DFT results

monoclinic Li6PS5I; r²SCAN; maximum phonon frequency: 587 cm⁻¹; frequency of the uppermost LO branch as q → 0: 587 cm⁻¹; average phonon frequency: 264 cm⁻¹; Debye temperature θD from the average phonon frequency: 507 K; maximum phonon gap: 49 cm⁻¹; ZPE: 49.2 meV per atom
Pt2BaS3 in P41212; r²SCAN; maximum phonon frequency: 446 cm⁻¹; average phonon frequency: 200 cm⁻¹; Debye temperature θD from the average phonon frequency: 383 K; maximum phonon gap: 118 cm⁻¹; ZPE: 37.2 meV per atom; specific heat capacity at constant volume cV (T = 298 K): 0.216 J/(g K)
potassium trithionate (K2S3O6) in Pnma; r²SCAN; maximum phonon frequency: 1273 cm⁻¹; frequency of the uppermost LO branch as q → 0: 1271 cm⁻¹; average phonon frequency: 416 cm⁻¹; Debye temperature θD from the average phonon frequency: 799 K; maximum phonon gap: 339 cm⁻¹; ZPE: 77.4 meV per atom
SnHfBa2O6 in Fm-3m; r²SCAN; maximum phonon frequency: 784 cm⁻¹; average phonon frequency: 293 cm⁻¹; Debye temperature θD from the average phonon frequency: 563 K; maximum phonon gap: 91 cm⁻¹; ZPE: 54.6 meV per atom; specific heat capacity at constant volume cV (T = 298 K): 0.307 J/(g K)
orthorhombic gallium(III) selenide in Imm2; r²SCAN+rVV10; maximum phonon frequency: 306 cm⁻¹; frequency of the uppermost LO branch as q → 0: 306 cm⁻¹; average phonon frequency: 161 cm⁻¹; Debye temperature θD from the average phonon frequency: 309 K; maximum phonon gap: 16 cm⁻¹; ZPE: 30.0 meV per atom
Co7Ti4Ge6 in Im-3m; r²SCAN; maximum phonon frequency: 354 cm⁻¹; average phonon frequency: 208 cm⁻¹; Debye temperature θD from the average phonon frequency: 399 K; maximum phonon gap: 0 cm⁻¹; ZPE: 38.7 meV per atom; specific heat capacity at constant volume cV (T = 298 K): 0.372 J/(g K)
GeSb2Se4 in R-3m; r²SCAN+rVV10 (remark: has imaginary modes; may be too low, without LO-TO splitting); maximum phonon frequency: 211 cm⁻¹
V9S8 in P1; r²SCAN (remark: may be too low, without LO-TO splitting); maximum phonon frequency: 401 cm⁻¹
Al2SbTe4 in P4/nnc; r²SCAN+rVV10; maximum phonon frequency: 372 cm⁻¹; average phonon frequency: 148 cm⁻¹; Debye temperature θD from the average phonon frequency: 283 K; maximum phonon gap: 111 cm⁻¹; ZPE: 27.5 meV per atom; specific heat capacity at constant volume cV (T = 298 K): 0.240 J/(g K)
Al2Sr2GeO7 in P21; r²SCAN; maximum phonon frequency: 903 cm⁻¹; frequency of the uppermost LO branch as q → 0: 903 cm⁻¹; average phonon frequency: 397 cm⁻¹; Debye temperature θD from the average phonon frequency: 762 K; maximum phonon gap: 65 cm⁻¹; ZPE: 73.9 meV per atom
ZnIr5Mg2B2 in P4/mbm; r²SCAN; maximum phonon frequency: 693 cm⁻¹; average phonon frequency: 240 cm⁻¹; Debye temperature θD from the average phonon frequency: 461 K; maximum phonon gap: 61 cm⁻¹; ZPE: 44.7 meV per atom; specific heat capacity at constant volume cV (T = 298 K): 0.198 J/(g K)
CsSbF6 in R-3; r²SCAN; maximum phonon frequency: 674 cm⁻¹; frequency of the uppermost LO branch as q → 0: 674 cm⁻¹; average phonon frequency: 266 cm⁻¹; Debye temperature θD from the average phonon frequency: 511 K; maximum phonon gap: 245 cm⁻¹; ZPE: 49.5 meV per atom